Simulation summary

compound	symmetry	system	theory	remark	result
wurtzite ZnO	P63mc	Au on Zn's site, charge +1, Au relaxed off the site, no free-carrier scattering, averaged over directions	HSE06 (partly with r2SCAN force constants) + T-matrix and Boltzmann transport	the same calculation in r2SCAN missed its lab check on dopants that give free carriers; the defect's scattering is probably a little low	300 K lattice thermal conductivity at a defect density of 1E17 cm-3 54.0 W/m-K; phononic thermal conductivity at 300 K with 1 × 10¹⁸ defects per cubic centimeter 53.0 W/m-K; lattice thermal conductivity at 300 K for a defect concentration of 1 × 10¹⁹ cm⁻³ 46.1 W/m-K; κL at 300 K with 1 × 10²⁰ defects/cm³ 28.0 W/m-K; 300 K lattice thermal conductivity at a defect density of 1E21 cm-3 10.4 W/m-K
oxidation of the Ge–H bond of GeH3-H in aqueous H2O2/NH3 solution	-	3 further explicit waters, etchant at 1 mol/L, its parts already together, one-step oxidation	r2SCAN-D4/SMD//B3LYP-D4	this method missed its lab check; the change with temperature is unreliable; B3LYP-D4 and ωB97M-V disagree, so the saddle may be misplaced; ωB97M-V's barriers for Ge and SiGe are far above those from measured etch rates	per-bond log10 TST rate (rate in s⁻¹) for 1 M preassociated etchant at T = 80 °C -2.8
HfSiO4	I41/amd	Sc on Hf's site, charge 0, spin 1/2, about C1 symmetry, nucleus: Si with 4 O at 1.59 to 1.67 Å, 1.67 Å from the atom with the most spin	HSE06	a lower, rearranged state exists; the isotropic part lacks core polarization	weakest principal silicon-29 hyperfine coupling 23.2 MHz; ²⁹Si hyperfine parameter A2 (principal values ordered by magnitude) 24.8 MHz; ²⁹Si principal hyperfine coupling constant of largest magnitude 25.9 MHz
diffusion of the pair of substitutional Cl and a vacancy on Al sites along the Σ5 (210)[001] symmetric tilt grain boundary in L12 Al3Sc	-	-	PBEsol	not checked against measurements	ΔE_seg (reference: same defect in bulk Al3Sc, negative = segregation favored) -2.30 eV
Mn-doped β-Ga2O3 (C2/m, 4.17% of Ga sites substituted, 1.6×10²¹ cm⁻³)	-	periodic array of neutral dopants, site beside 6 O, at the undoped r2SCAN lattice, site symmetry m, no spin-orbit coupling	r²SCAN	not checked against measurements; another form is close in energy, and other methods may prefer it	Mn-projected weight of the conduction-band edge 1.1 %; difference in conduction band edge energy between spin channels (minority minus majority) 0.018 eV
hydroxylated α-Al2O3(0001), with 15.3 bridging OH per nm²	-	C atom (in C9H24N3Zr; bonded to 3 H and C; one of 3 alike) of the adsorbed product of the step O-H* + Zr(NEtMe)4 → O-Zr(NEtMe)3* + HNEtMe, coverage 0.73 per nm²	r2SCAN ΔSCF on r2SCAN+rVV10 geometries	not checked against measurements; the product may have lower forms	C 1s chemical shift with respect to C bonded to 3 H and C in TEMAZ vapor -1.35 eV; initial-state part of the C 1s shift (relative to C bonded to 3 H and C in gaseous Zr(NEtMe)4) -0.53 eV; final-state (screening) part of the C 1s shift (relative to C bonded to 3 H and C in gaseous Zr(NEtMe)4) -0.82 eV
reaction RuF5* → RuF4* + F* on Al-terminated RuAl(100) precovered with 2.8 CH3CH(CH2)CH3 per nm²	-	1.07 nm² cell	rev-vdW-DF2	this method missed its lab check on clean surfaces' barriers; any barrier to entering the layer is left out	saddle-point energy with respect to the gaseous reactant -7.84 eV
Cl-covered W(110) (7.1 Cl nm⁻², added to the bare surface)	-	one impact of a neutral 25 eV Ar atom, incident along the normal, on a line that passes 1.48 Å from Cl 1.9 Å above the top and 0.57 Å from W at the top, slab at 0 K	r2SCAN molecular dynamics	not checked against measurements; one trajectory, not a mean	kinetic energy of the scattered Ar 6.21 eV; fraction of incident energy retained by the reflected Ar 24.8 %; polar exit angle θf of scattered Ar, measured from the normal 20 °; total scattering angle of reflected Ar with respect to the incident beam direction 160 °
ZrSiO4	I41/amd	vacancy of Zr, net spin 1 μB at charge +1 and 0 μB at charge 0	HISS	such barriers missed their lab check, and real ones can be far lower	Marcus barrier for electron capture in charge state +1 2.43 eV; non-radiative hole-capture barrier by Marcus theory, starting from charge state 0 0.00 eV
transfer of SiCl from adsorbed cyclo[C(CH3)(SiCl)CHCHCHCH] to the Si-terminated (011) face of PtSi (axis order b < a < c) to leave an adsorbed MeCp ligand	-	-	harmonic transition-state theory on RPBE//rev-vdW-DF2	-	log10 of the reverse reaction rate per site in s⁻¹ at unit coverages and 300 °C 6.9
a-GaZnO (Ga:Zn = 1:1)	-	Zn atom (bonded to 4 O; 3.99 Å from the defect) at an O vacancy (charge +2; the missing O was bonded to 2 Ga and 1 Zn; nearest metals Ga at 1.9 Å, Zn at 2.0 Å, Ga at 2.7 Å, Ga at 3.3 Å and Zn at 3.4 Å)	r²SCAN	such values missed their lab check; a learned potential made the glass	C_Q (e²qQ/h) of ⁶⁷Zn -26.3 MHz; EFG asymmetry parameter η 0.49
clean (-111) face of ZrO2 in the monoclinic phase	-	Si atom (bonded to 4 O, and to O of the surface) of intact adsorbed Si(OEt)4, coverage 0.75 per nm²	PBEsol ΔSCF on r2SCAN+rVV10 geometries	its lab check passed, but had no case like this	binding energy Eb of the silicon 2p3/2 level with respect to the vacuum level of the surface without adsorbates (calibrated to one measured line) 107.79 eV
a perfect crystal of fcc Cu	-	pulled normal to (114) at 0 K with the lateral lattice held and no shear, in its smallest cell, which allows no slip, tension positive	PBEsol	-	normal stress σn (ε = 33.75%) 24.9 GPa; normal stress σn (ε = 34.5%) 24.9 GPa; normal stress σn (ε = 36%) 24.9 GPa; normal stress σn (ε = 39%) 24.7 GPa; normal stress σn (ε = 42%) 24.5 GPa
rhombohedral lanthanum aluminate	R-3c, #167	Cr substitutional on Al, in its lowest form at each charge	r²SCAN	rough, as the host's stress is far from linear; the supercell may bias an open shell's anisotropy; not checked against measurements	slope of the defect formation energy versus biaxial strain in the (001) plane (tensile positive) for charge state 0 -96 meV/%; slope of defect formation energy vs. axial tensile strain, uniaxial stress in the [100] direction, q = 0 -21 meV/%
hydroxylated β-Ga2O3(010), with 5.8 terminal OH and 5.8 bridging OH per nm²	-	surface Ga atom (bonded to 5 O, and to O of the adsorbate; 1.8 Å below the adsorbate-free surface's top heavy atom) beside intact adsorbed HCOOH, coverage 0.73 per nm²	HSE06 ΔSCF on r2SCAN+rVV10 geometries	its lab check passed, but had no case like this; partly dissociated, with a bond stretched by over 18%; its calibration, in a metal, may not carry over; at best metastable, as a reacted form is lower	binding energy Eb of the gallium 2p3/2 level with respect to the vacuum level of the surface without adsorbates (calibrated to one measured line) 1122.86 eV
ditantalum nitride	P-31m, #162	Sb diffusion via vacancies, on Ta's site, paired with a vacancy of Ta	RPBE on r2SCAN geometries	not checked against measurements; the host rearranges differently round the pair and the lone vacancy	solute–vacancy binding energy (positive = attractive) 1.33 eV